DFT results

Task: estimate the PET-MAD-S 1.6+D3(BJ) (machine-learned potential) result for Ca3SeC3 (space group P-6m2).
Answer: c44 37.75 GPa, Poisson's ratio (Voigt–Reuss–Hill average) 0.258, polycrystalline longitudinal sound velocity 6.173 km s⁻¹, polycrystalline transverse sound velocity 3.526 km s⁻¹ and Debye temperature (elastic) 439.8 K

Task: estimate the PET-OMat-S (machine-learned potential) result for Cd5S2Te3 (space group R3m).
Answer: c44 11.56 GPa, Poisson's ratio (Voigt–Reuss–Hill average) 0.343, polycrystalline longitudinal sound velocity 3.333 km s⁻¹, polycrystalline transverse sound velocity 1.631 km s⁻¹ and Debye temperature (elastic) 171.6 K

Task: estimate the r²SCAN result for CaAl2La (space group Fm-3m).
Answer: c44 51.41 GPa, Poisson's ratio (Voigt–Reuss–Hill average) 0.229, polycrystalline longitudinal sound velocity 4.863 km s⁻¹, polycrystalline transverse sound velocity 2.884 km s⁻¹ and Debye temperature (elastic) 318.1 K

Q: What does PET-OMat-S (machine-learned potential) give for MgBa4Te5 (space group I4/mmm)?
A: The c44 is 12.57 GPa, the Poisson's ratio (Voigt–Reuss–Hill average) is 0.231, the polycrystalline longitudinal sound velocity is 3.296 km s⁻¹, the polycrystalline transverse sound velocity is 1.948 km s⁻¹ and the Debye temperature (elastic) is 185.4 K.

Task: estimate the PET-OMAD-S (machine-learned potential) result for ScZrN (space group P-6m2).
Answer: c44 33.01 GPa, Poisson's ratio (Voigt–Reuss–Hill average) 0.277, polycrystalline longitudinal sound velocity 6.098 km s⁻¹, polycrystalline transverse sound velocity 3.385 km s⁻¹ and Debye temperature (elastic) 450.1 K

Task: estimate the GGA-PBEsol result for Ta2Pt (space group I4/mmm).
Answer: c44 84.29 GPa

Q: What does GGA-PBEsol give for AuLiH2 (space group R-3m)?
A: The c44 is 21.90 GPa, the Poisson's ratio (Voigt–Reuss–Hill average) is 0.283, the polycrystalline longitudinal sound velocity is 2.914 km s⁻¹, the polycrystalline transverse sound velocity is 1.603 km s⁻¹ and the Debye temperature (elastic) is 246.5 K.

Q: What does PET-MAD-S 1.6 (machine-learned potential) give for AgPtZn2 (space group P4/mmm)?
A: The c44 is 53.67 GPa, the Poisson's ratio (Voigt–Reuss–Hill average) is 0.327, the polycrystalline longitudinal sound velocity is 3.751 km s⁻¹, the polycrystalline transverse sound velocity is 1.903 km s⁻¹ and the Debye temperature (elastic) is 257.7 K.

Task: estimate the PET-OMAD-S (machine-learned potential) result for Al5PSb4 (space group I-4).
Answer: c44 38.94 GPa, Poisson's ratio (Voigt–Reuss–Hill average) 0.275, empirically estimated Vickers hardness 4.516 GPa, polycrystalline longitudinal sound velocity 4.902 km s⁻¹, polycrystalline transverse sound velocity 2.732 km s⁻¹ and Debye temperature (elastic) 301.7 K

Task: estimate the HSE result for AlRuNb (space group P-6m2).
Answer: c44 -5.16 GPa

Q: What does MACE-MPA-0 (machine-learned potential) give for InLuB2O6 (space group R-3)?
A: The c44 is 61.76 GPa, the Poisson's ratio (Voigt–Reuss–Hill average) is 0.301, the polycrystalline longitudinal sound velocity is 6.144 km s⁻¹, the polycrystalline transverse sound velocity is 3.277 km s⁻¹ and the Debye temperature (elastic) is 488.6 K.

Q: What does PET-OMat-S (machine-learned potential) give for TiNbHfN3 (space group P312)?
A: The c44 is 122.4 GPa, the Poisson's ratio (Voigt–Reuss–Hill average) is 0.295, the polycrystalline longitudinal sound velocity is 6.840 km s⁻¹, the polycrystalline transverse sound velocity is 3.688 km s⁻¹ and the Debye temperature (elastic) is 548.1 K.

Task: estimate the PET-MAD-S 1.6+D3(BJ) (machine-learned potential) result for LaRb2CsI6 (space group R3).
Answer: c44 2.99 GPa, Poisson's ratio (Voigt–Reuss–Hill average) 0.396, polycrystalline longitudinal sound velocity 1.845 km s⁻¹, polycrystalline transverse sound velocity 0.766 km s⁻¹ and Debye temperature (elastic) 68.47 K

Task: estimate the PET-OMat-S (machine-learned potential) result for HgPb3Se4 (space group P4/mmm).
Answer: c44 12.94 GPa, Poisson's ratio (Voigt–Reuss–Hill average) 0.303, polycrystalline longitudinal sound velocity 3.008 km s⁻¹, polycrystalline transverse sound velocity 1.599 km s⁻¹ and Debye temperature (elastic) 173.7 K

Q: What does MACE-MPA-0+D3(BJ) (machine-learned potential) give for Cd2SnGeP4 (space group I-4)?
A: The c44 is 30.19 GPa, the Poisson's ratio (Voigt–Reuss–Hill average) is 0.363, the polycrystalline longitudinal sound velocity is 4.723 km s⁻¹, the polycrystalline transverse sound velocity is 2.187 km s⁻¹ and the Debye temperature (elastic) is 254.5 K.

Task: estimate the PET-MAD-S 1.6 (machine-learned potential) result for WZn2MgN4 (space group I-42m).
Answer: c44 91.57 GPa, Poisson's ratio (Voigt–Reuss–Hill average) 0.294, polycrystalline longitudinal sound velocity 5.934 km s⁻¹, polycrystalline transverse sound velocity 3.205 km s⁻¹ and Debye temperature (elastic) 461.0 K

Task: estimate the MACE-MPA-0+D3(BJ) (machine-learned potential) result for In2AgNaS4 (space group I-4).
Answer: c44 18.75 GPa, Poisson's ratio (Voigt–Reuss–Hill average) 0.387, polycrystalline longitudinal sound velocity 3.841 km s⁻¹, polycrystalline transverse sound velocity 1.652 km s⁻¹ and Debye temperature (elastic) 189.2 K

Q: What does HISS give for Zn3Hf (space group Pm-3m)?
A: The c44 is 86.84 GPa, the Poisson's ratio (Voigt–Reuss–Hill average) is 0.366, the polycrystalline longitudinal sound velocity is 3.950 km s⁻¹, the polycrystalline transverse sound velocity is 1.814 km s⁻¹ and the Debye temperature (elastic) is 239.7 K.

Q: What does MACE-MPA-0 (machine-learned potential) give for KNaPH (space group P3m1)?
A: The c44 is 5.37 GPa, the Poisson's ratio (Voigt–Reuss–Hill average) is 0.302, the polycrystalline longitudinal sound velocity is 4.352 km s⁻¹, the polycrystalline transverse sound velocity is 2.317 km s⁻¹ and the Debye temperature (elastic) is 271.4 K.

Task: estimate the GGA-PBEsol result for Al2B6N5P3 (space group P3m1).
Answer: c44 114.7 GPa, Poisson's ratio (Voigt–Reuss–Hill average) 0.232, polycrystalline longitudinal sound velocity 11.15 km s⁻¹, polycrystalline transverse sound velocity 6.587 km s⁻¹ and Debye temperature (elastic) 1035 K

Task: estimate the PET-OMat-S (machine-learned potential) result for Al3NiRu4Ti2 (space group P4mm).
Answer: c44 85.34 GPa, Poisson's ratio (Voigt–Reuss–Hill average) 0.279, polycrystalline longitudinal sound velocity 6.435 km s⁻¹, polycrystalline transverse sound velocity 3.562 km s⁻¹ and Debye temperature (elastic) 492.7 K

Q: What does GGA-PBEsol give for B2 PtSc?
A: The c44 is 59.45 GPa, the Poisson's ratio (Voigt–Reuss–Hill average) is 0.368, the polycrystalline longitudinal sound velocity is 4.291 km s⁻¹, the polycrystalline transverse sound velocity is 1.964 km s⁻¹ and the Debye temperature (elastic) is 254.7 K.
Experiment gives PtSc (Pm-3m) a Debye temperature of 227 K (CsCl type, calorimetric, extrapolated to 0 K).

Q: What does PET-OMAD-S (machine-learned potential) give for Al3Pt2Sc (space group P6/mmm)?
A: The c44 is 68.42 GPa, the Poisson's ratio (Voigt–Reuss–Hill average) is 0.283, the polycrystalline longitudinal sound velocity is 5.068 km s⁻¹, the polycrystalline transverse sound velocity is 2.789 km s⁻¹ and the Debye temperature (elastic) is 364.4 K.

Task: estimate the SevenNet-0 (machine-learned potential) result for KIrF6 (space group R-3m).
Answer: c44 4.65 GPa, Poisson's ratio (Voigt–Reuss–Hill average) 0.403, polycrystalline longitudinal sound velocity 2.176 km s⁻¹, polycrystalline transverse sound velocity 0.876 km s⁻¹ and Debye temperature (elastic) 116.9 K